Simulation summary

According to GAM, NaGeCl3 [R3c] has a theoretical band gap of 3.66 eV.